DFT results

Calculations on the a-HfSiO4/crystalline HfN interface, interfacial oxygen 7 nm⁻² with r2SCAN with HSE06 band edges (remark: a learned potential made the glass; doubtful) yield a hole barrier of 4.358 eV.

Calculations on the a-Al2O3/largely disordered CaW interface, interfacial oxygen 2 nm⁻² with r2SCAN with HSE06 band edges (remark: a learned potential made the glass; doubtful) yield a hole barrier of 5.16 eV.

Calculations on the a-Mg0.5P0.5O1.07N0.46–GaN interface with r2SCAN with hybrid band edges (remark: a learned potential made the glass) yield a hole barrier of 0.432 eV.

Calculations on the a-SiO2/Zr3Pt interface with r2SCAN with HSE06 band edges (remark: a learned potential made the glass; doubtful) yield a hole barrier of 5.556 eV.

With r2SCAN with HSE06 band edges, we obtain for the a-HfO2/Co3Ti interface (remark: a learned potential made the glass; doubtful) a hole barrier of 3.796 eV.

Calculations on the a-HfO2/Pd interface with r2SCAN with HSE06 band edges (remark: a learned potential made the glass; doubtful) yield a hole barrier of 2.933 eV.

Calculations on the a-HfSiO4/crystalline Ta3ScN4 interface, interfacial oxygen 4.5 nm⁻² with r2SCAN with HSE06 band edges (remark: a learned potential made the glass; doubtful) yield a hole barrier of 3.646 eV.

Calculations on the a-Al2O3/crystalline Pd3Ti interface with r2SCAN with HSE06 band edges (remark: a learned potential made the glass; doubtful) yield a hole barrier of 4.101 eV.